First-principles data

[HSE06 on r2SCAN+rVV10 geometries] a 4-layer stack of WSe2 in AbA BcB CaC AcA stacking, sites lettered from the bottom, anions in capitals (remark: not checked against measurements): valence-band maximum (VBM) at Γ vs. vacuum above the slab = -5.283 eV, VBM weight on layer 1 from the bottom = 6 %, VBM weight on layer 2 from the bottom = 32 %, VBM weight on layer 3 from the bottom = 48 %, VBM weight on layer 4 from the bottom = 14 %, conduction band edge E_c at 0.53 of the Γ–K distance from the zone center, relative to the vacuum level on the upper side = -3.610 eV
[DFT (LDA)] stack of MoSe2, MoSe2 and WSe2 (bottom to top) in AbA BcB CbC stacking, stacking written from the bottom layer up, anion sites capitalized, lattice mismatch fully accommodated by strain (remark: not checked against measurements): VBM relative to the vacuum level above = -5.181 eV, E_CBM − E_vac (top side) = -4.232 eV
[r2SCAN+rVV10] monolayer of BN atop a polar Al2Se3 monolayer isostructural with α-In2Se3, √7×√7 on √3×√3 cells, rotated by 11°, the polar layer strained to fit, the polar layer's dipole away from BN, which lies on its sixfold side (remark: not checked against measurements): valence band maximum relative to the vacuum above (at K in the supercell's folded zone) = -6.070 eV, VBM weight on layer 1 from the bottom = 1 %, VBM weight on layer 2 from the bottom = 99 %, conduction band minimum relative to the vacuum above (at M in the supercell's folded zone) = -4.764 eV, share of the CBM partial charge density in layer 1 from the bottom = 100 %, share of the CBM partial charge density in layer 2 from the bottom = 0.00 %
[r2SCAN+rVV10] an SnS-type monolayer of GeSe, at +4% strain along the zigzag axis with the other axis held, relaxed from a polar start (remark: not checked against measurements): valence band maximum relative to the vacuum above (at 0.72 of the way from Γ to X) = -5.200 eV, conduction band minimum relative to the vacuum above (at 0.78 of the way from Γ to X) = -3.437 eV
[HSE06 on r2SCAN+rVV10 geometries] AbC AcB-stacked antiparallel bilayer SnS2, under a normal load of 2 GPa, stacking sequence read from the bottom, uppercase = anion (remark: not checked against measurements): VB maximum at 0.32 of the Γ-to-M segment (upper vacuum level set to zero) = -7.356 eV, VBM weight on layer 1 from the bottom = 56 %, VBM weight on layer 2 from the bottom = 44 %, vacuum-aligned CBM at M (top-side vacuum reference) = -5.025 eV, share of the CBM partial charge density in layer 1 from the bottom = 36 %, share of the CBM partial charge density in layer 2 from the bottom = 64 %
[r2SCAN+rVV10] antiparallel bilayer of BN in Ab Cb stacking, stacking sequence read from the bottom up, capital letters denote anions (remark: not checked against measurements): E_VBM − E_vac (top-side vacuum, k at 0.98 of Γ→K) = -6.066 eV, VBM weight on layer 1 from the bottom = 50 %, VBM weight on layer 2 from the bottom = 50 %, vacuum-aligned CBM at K (top-side vacuum reference) = -1.247 eV, share of the CBM partial charge density in layer 1 from the bottom = 50 %, share of the CBM partial charge density in layer 2 from the bottom = 50 %
[r2SCAN+rVV10] stack of α-In2Se3-type In2S3 (fourfold side down), α-In2Se3-type In2S3 (fourfold side up) and α-In2Se3-type In2S3 (fourfold side down) (bottom to top) in AbBcA BaCcB CaAbC stacking, stacking sequence read from the bottom up, capital letters denote anions (remark: not checked against measurements): E_VBM − E_vac (top-side vacuum, k at 0.39 of Γ→K) = -7.302 eV, VBM weight on layer 1 from the bottom = 50 %, VBM weight on layer 2 from the bottom = 50 %, VBM weight on layer 3 from the bottom = 0.00 %, energy of the conduction band bottom at the zone centre with the top-side vacuum level set to zero = -6.019 eV, share of the CBM partial charge density in layer 1 from the bottom = 9 %
[r2SCAN+rVV10] 4-layer stack of InSe in AbbA BccB CaaC AbbA stacking, stacking sequence read from the bottom up, capital letters denote anions (remark: not checked against measurements): E_VBM − E_vac (top-side vacuum, k at 0.11 of Γ→K) = -5.720 eV, VBM weight on layer 1 from the bottom = 15 %, VBM weight on layer 2 from the bottom = 35 %, VBM weight on layer 3 from the bottom = 35 %, VBM weight on layer 4 from the bottom = 15 %, energy of the conduction band bottom at the zone centre with the top-side vacuum level set to zero = -4.548 eV
[HSE06 on r2SCAN+rVV10 geometries] AbC AcB-stacked antiparallel bilayer HfS2, under a normal load of 4 GPa, stacking sequence read from the bottom, uppercase = anion (remark: not checked against measurements): valence-band maximum (VBM) at Γ vs. vacuum above the slab = -6.968 eV, VBM weight on layer 1 from the bottom = 53 %, VBM weight on layer 2 from the bottom = 47 %, vacuum-aligned CBM at M (top-side vacuum reference) = -4.940 eV, share of the CBM partial charge density in layer 1 from the bottom = 50 %, share of the CBM partial charge density in layer 2 from the bottom = 50 %
[rev-vdW-DF2 with spin-orbit coupling] antiparallel bilayer of WSi2N4 on MoSi2N4 in AbBcBbA BaAcAaB stacking, stacking written from the bottom layer up, anion sites capitalized, lattice mismatch fully accommodated by strain (remark: not checked against measurements): valence-band maximum (VBM) at Γ vs. vacuum above the slab = -5.369 eV, VBM weight on layer 1 from the bottom = 6 %, VBM weight on layer 2 from the bottom = 94 %, vacuum-aligned CBM at K (top-side vacuum reference) = -3.846 eV, share of the CBM partial charge density in layer 1 from the bottom = 100 %, share of the CBM partial charge density in layer 2 from the bottom = 0.00 %
[PBEsol with spin-orbit coupling] an NbOI2-type monolayer of NbOBr2, relaxed from a polar start (remark: not checked against measurements): valence band maximum relative to the vacuum above (at X) = -5.645 eV, vacuum-aligned CBM at Y (top-side vacuum reference) = -4.850 eV
[DFT (LDA)] AbA BcB CaC van der Waals homostructure of 3 MoS2 layers, stacking sequence read from the bottom up, capital letters denote anions (remark: not checked against measurements): VBM relative to the vacuum level above = -5.554 eV, E_CBM − E_vac (top side) = -4.618 eV
[HSE06 on r2SCAN+rVV10 geometries] parallel-stacked bilayer H-MoTe2 (AbA BcB), -1% equibiaxial strain, bottom-up stacking notation, uppercase anions (remark: not checked against measurements): energy of the valence band top at K measured from the vacuum level above = -5.167 eV, VBM weight on layer 1 from the bottom = 1 %, VBM weight on layer 2 from the bottom = 99 %, conduction band edge E_c at 0.60 of the Γ–K distance from the zone center, relative to the vacuum level on the upper side = -3.705 eV, share of the CBM partial charge density in layer 1 from the bottom = 58 %, share of the CBM partial charge density in layer 2 from the bottom = 42 %
[HSE06 on r2SCAN+rVV10 geometries] 3-layer stack of MoSi2N4 in AbBcBbA BaAcAaB AbBcBbA stacking, stacking sequence read from the bottom up, capital letters denote anions (remark: not checked against measurements): valence-band maximum (VBM) at Γ vs. vacuum above the slab = -5.801 eV, VBM weight on layer 1 from the bottom = 22 %, VBM weight on layer 2 from the bottom = 56 %, VBM weight on layer 3 from the bottom = 22 %, vacuum-aligned CBM at K (top-side vacuum reference) = -3.492 eV, share of the CBM partial charge density in layer 1 from the bottom = 33 %
[optB86b-vdW] 3-layer MoSe2 with AbA CaC AbA stacking, stacking sequence read from the bottom up, capital letters denote anions (remark: not checked against measurements): VBM relative to the vacuum level above = -5.265 eV, E_CBM − E_vac (top side) = -4.221 eV
[rev-vdW-DF2] stack of MoS2, MoS2 and WS2 (bottom to top) in AbA BcB CbC stacking, stacking written from the bottom layer up, anion sites capitalized, lattice mismatch fully accommodated by strain (remark: not checked against measurements): VBM relative to the vacuum level above = -5.547 eV, E_CBM − E_vac (top side) = -4.471 eV
[rev-vdW-DF2 with spin-orbit coupling] a parallel bilayer of ZrSe2 in AbC AbC stacking, sites lettered from the bottom, anions in capitals (remark: not checked against measurements): valence-band maximum (VBM) at Γ vs. vacuum above the slab = -5.558 eV, VBM weight on layer 1 from the bottom = 50 %, VBM weight on layer 2 from the bottom = 50 %, vacuum-aligned CBM at M (top-side vacuum reference) = -5.392 eV, share of the CBM partial charge density in layer 1 from the bottom = 50 %, share of the CBM partial charge density in layer 2 from the bottom = 50 %
[rev-vdW-DF2 with spin-orbit coupling] 0°-aligned WS2/WS2 bilayer (bottom layer AbA, top layer BcB), stacking sequence read from the bottom up, capital letters denote anions (remark: not checked against measurements): valence-band maximum (VBM) at Γ vs. vacuum above the slab = -5.576 eV, VBM weight on layer 1 from the bottom = 46 %, VBM weight on layer 2 from the bottom = 54 %, conduction band edge E_c at 0.53 of the Γ–K distance from the zone center, relative to the vacuum level on the upper side = -4.301 eV, share of the CBM partial charge density in layer 1 from the bottom = 62 %, share of the CBM partial charge density in layer 2 from the bottom = 38 %
[r2SCAN+rVV10] 3-layer stack of WSi2N4 in AbBcBbA BaAcAaB AbBcBbA stacking, stacking sequence read from the bottom up, capital letters denote anions (remark: not checked against measurements): valence-band maximum (VBM) at Γ vs. vacuum above the slab = -5.146 eV, VBM weight on layer 1 from the bottom = 22 %, VBM weight on layer 2 from the bottom = 56 %, VBM weight on layer 3 from the bottom = 22 %, vacuum-aligned CBM at K (top-side vacuum reference) = -2.961 eV, share of the CBM partial charge density in layer 1 from the bottom = 7 %
[rev-vdW-DF2] AbC AcB-stacked antiparallel bilayer PtSe2, under a normal load of 2 GPa, stacking sequence read from the bottom, uppercase = anion (remark: not checked against measurements): VBM relative to the vacuum level above = -5.102 eV, E_CBM − E_vac (top side) = -4.723 eV
[HSE06 on r2SCAN+rVV10 geometries] monolayer HfSe2 on a polar monolayer of α-In2Se3-type Ga2Se3, 1×1 on 1×1 cells, the polar layer strained to fit, the polar layer's dipole towards HfSe2, which lies on its fourfold side (remark: not checked against measurements): VB maximum at 0.28 of the Γ-to-M segment (upper vacuum level set to zero) = -5.238 eV, VBM weight on layer 1 from the bottom = 100 %, VBM weight on layer 2 from the bottom = 0.00 %, vacuum-aligned CBM at M (top-side vacuum reference) = -4.830 eV, share of the CBM partial charge density in layer 1 from the bottom = 1 %, share of the CBM partial charge density in layer 2 from the bottom = 99 %
[optB86b-vdW] parallel bilayer of CdI2-type CaCl2 on InSe in AbbA BcA stacking, stacking written from the bottom layer up, anion sites capitalized, lattice mismatch fully accommodated by strain (remark: not checked against measurements): VBM relative to the vacuum level above = -5.990 eV, E_CBM − E_vac (top side) = -4.445 eV
[rev-vdW-DF2] stack of α-In2Se3-type Ga2Se3 (fourfold side down), α-In2Se3-type Ga2Se3 (fourfold side up) and α-In2Se3-type Ga2Se3 (fourfold side down) (bottom to top) in AbBcA BaCcB CaAbC stacking, stacking sequence read from the bottom up, capital letters denote anions (remark: not checked against measurements): VBM relative to the vacuum level above = -6.139 eV, E_CBM − E_vac (top side) = -5.544 eV
[rev-vdW-DF2 with spin-orbit coupling] AbC AcB-stacked antiparallel bilayer SnSe2, stacking sequence read from the bottom up, capital letters denote anions (remark: not checked against measurements): valence-band maximum (VBM) at Γ vs. vacuum above the slab = -6.019 eV, VBM weight on layer 1 from the bottom = 66 %, VBM weight on layer 2 from the bottom = 34 %, vacuum-aligned CBM at M (top-side vacuum reference) = -5.520 eV, share of the CBM partial charge density in layer 1 from the bottom = 33 %, share of the CBM partial charge density in layer 2 from the bottom = 67 %
[rev-vdW-DF2 with spin-orbit coupling] vdW heterobilayer (top layer CdBr2, bottom layer InSe, parallel orientation, AbbA CaB stacking), stacking written from the bottom layer up, anion sites capitalized, lattice mismatch fully accommodated by strain (remark: not checked against measurements): E_VBM − E_vac (top-side vacuum, k at 0.26 of Γ→K) = -6.043 eV, VBM weight on layer 1 from the bottom = 94 %, VBM weight on layer 2 from the bottom = 6 %, energy of the conduction band bottom at the zone centre with the top-side vacuum level set to zero = -4.651 eV, share of the CBM partial charge density in layer 1 from the bottom = 74 %, share of the CBM partial charge density in layer 2 from the bottom = 26 %
[DFT-PBEsol] monolayer In2Se3 with the α-In2Se3-type structure, biaxially strained by +2%, initialized in a polar state and then relaxed, six-coordinate metal layer above the four-coordinate one (remark: not checked against measurements): VBM relative to the vacuum level above = -6.439 eV, E_CBM − E_vac (top side) = -5.713 eV
[r2SCAN+rVV10] HfS2 (top)/GaS (bottom) bilayer with antiparallel alignment and AbbA CbA stacking, stacking written from the bottom layer up, anion sites capitalized, lattice mismatch fully accommodated by strain (remark: not checked against measurements): E_VBM − E_vac (top-side vacuum, k at 0.20 of Γ→K) = -6.358 eV, VBM weight on layer 1 from the bottom = 87 %, VBM weight on layer 2 from the bottom = 13 %, vacuum-aligned CBM at M (top-side vacuum reference) = -5.167 eV, share of the CBM partial charge density in layer 1 from the bottom = 1 %, share of the CBM partial charge density in layer 2 from the bottom = 99 %
[rev-vdW-DF2 with spin-orbit coupling] SnS2 monolayer on a polar CuInP2Se6 monolayer, √3×√3 overlayer rotated by 30° on a 1×1 polar layer strained to match it, the polar layer's out-of-plane polarization pointing away from SnS2, which sits on the face lacking Cu (remark: not checked against measurements): valence band maximum relative to the vacuum above (at Γ in the supercell's folded zone) = -5.937 eV, VBM weight on layer 1 from the bottom = 100 %, VBM weight on layer 2 from the bottom = 0.00 %, conduction band minimum relative to the vacuum above (at M in the supercell's folded zone) = -5.405 eV, share of the CBM partial charge density in layer 1 from the bottom = 9 %, share of the CBM partial charge density in layer 2 from the bottom = 91 %
[rev-vdW-DF2 with spin-orbit coupling] monolayer H-MoTe2 on a polar monolayer of CuInP2S6, √3×√3 on 1×1 cells, rotated by 30°, the polar layer strained to fit, the polar layer's dipole towards H-MoTe2, which lies on its side with the Cu (remark: not checked against measurements): valence band maximum relative to the vacuum above (at Γ in the supercell's folded zone) = -4.963 eV, VBM weight on layer 1 from the bottom = 0.00 %, VBM weight on layer 2 from the bottom = 100 %, vacuum-aligned CBM (top-surface vacuum, supercell Γ) = -4.134 eV, share of the CBM partial charge density in layer 1 from the bottom = 90 %, share of the CBM partial charge density in layer 2 from the bottom = 10 %
[PBEsol with spin-orbit coupling] monolayer Ga2S3 in the α-In2Se3 structure, biaxially strained by -4%, initialized in a polar state and then relaxed, six-coordinate metal layer above the four-coordinate one (remark: not checked against measurements): VB maximum at 0.22 of the Γ-to-M segment (upper vacuum level set to zero) = -6.437 eV, vacuum-aligned CBM at M (top-side vacuum reference) = -4.897 eV
[DFT (LDA)] WSe2 (bottom)/H-MoSTe (top) bilayer with AbA BaB stacking and S-Mo-Te planes in ascending order, stacking written from the bottom layer up, anion sites capitalized, lattice mismatch fully accommodated by strain (remark: not checked against measurements): VBM relative to the vacuum level above = -3.860 eV, E_CBM − E_vac (top side) = -3.545 eV
[r2SCAN+rVV10] antiparallel bilayer of CdI2-type PbCl2 on InSe in AbbA CbA stacking, stacking written from the bottom layer up, anion sites capitalized, lattice mismatch fully accommodated by strain (remark: not checked against measurements): E_VBM − E_vac (top-side vacuum, k at 0.19 of Γ→K) = -6.051 eV, VBM weight on layer 1 from the bottom = 96 %, VBM weight on layer 2 from the bottom = 4 %, energy of the conduction band bottom at the zone centre with the top-side vacuum level set to zero = -4.343 eV, share of the CBM partial charge density in layer 1 from the bottom = 90 %, share of the CBM partial charge density in layer 2 from the bottom = 10 %